Computed values

crystal & symmetry & system & method & remark & result \\
\hline
cubic TaN & Fm-3m & freestanding NW (wire axis ∥ [110], D = 1.02 nm), one 24-atom Ta12N12 unit per period, alternative magnetic configuration with atomic moments totaling 0.01 μB, the largest 0.43 μB & r²SCAN & magnetic here, unlike the bulk, perhaps spuriously & relative energy per cell of 24 atoms (reference spin state: largest moment 0.43 μB, sum of moments 0.75 μB) -0.004 eV \\
a free-standing (001) film of 6 cation layers cut from monoclinic (P21/c) Hf0.5Zr0.5O2 & - & Hf and Zr in alternate planes, 2×1 cell, bare, doped with 2 N for O and 1 O vacancy per 53 Å² cell, dopants in the outermost cation layer at the face with the lower vacuum level before doping & r2SCAN+rVV10 & this method missed its lab check; the doped film is only metastable with the dopants in the middle & segregation energy (mid-slab reference, negative values favourable) -0.652 eV per N \\
trigonal Ni2Al3 & P-3m1 & iodine interstitial, lowest-energy site, I referenced to gas-phase I2 & RPBE on rescaled r2SCAN geometries & not checked against measurements; the lowest interstitial has a host atom off its site, which may take a high barrier to reach; in the undisturbed crystal it would dissolve less, bind to vacancies much more strongly and perhaps move faster & dissolution energy neglecting zero-point vibrations 4.38 eV; E_sol incl. r2SCAN ZPE 4.39 eV \\
O/Ru(0001) at θ = 1/4 ML, hcp hollow sites, (2×2) & - & band of the symmetric Ru-C stretch of CH bonded to two C and Ru (one mode per cell) at the reacting site after the step RuCp2 → Ru(C5H5)* + C5H5*, cell area 1.0 nm² & r2SCAN+rVV10 & not checked against measurements; the product may have lower forms & infrared band strength per cell for out-of-plane polarisation 2.6 km/mol \\
GaN & - & defect pair of iron on the gallium site and magnesium on the gallium site, charge -1, spin 5/2, about Cs symmetry, nucleus: N with 2 Ga at 1.91 Å, 1 Fe at 1.92 Å and 1 Mg at 2.04 Å, 1.92 Å from the atom with the most spin & DD-PBE0 on HSE06 geometries & - & a_iso(¹⁴N) 5.03 MHz; nitrogen-14 anisotropic hyperfine parameter (A∥ − a)/2 0.83 MHz; CQ(¹⁴N) -1.42 MHz; net spin within the atom's Voronoi cell 0.223 electrons \\
the gas-phase dissociation Ru(vtms)(CO)3 → Ru(CO)3 + SiMe3(vinyl) & - & vtms: vinyltrimethylsilane & r2SCAN-D4//ωB97X-D3(BJ) & not checked against measurements & dissociation energy at 0 K 1.77 eV \\
ZnEt2 adsorbed on AlN(0001), with OH on three in four of the top Al atoms and H2O on the rest & - & coverage 1.00 per nm², intact & HSE06-D3//r2SCAN+rVV10 & not checked against measurements; the slab has an unscreened polarization field; the surface is metastable, as it has a lower form & binding energy to the surface (negative if bound) -0.79 eV \\
the reaction H2O* + F* → HF* + OH* on Ir(100) & - & - & harmonic transition-state theory on optB88-vdW//rev-vdW-DF2 & the same calculation in rev-vdW-DF2 missed its lab check on barriers; a lower minimum than the products' lies just after the saddle & log10 of the site-normalized backward rate constant in s⁻¹ at unit coverages, 300 °C 11.6 \\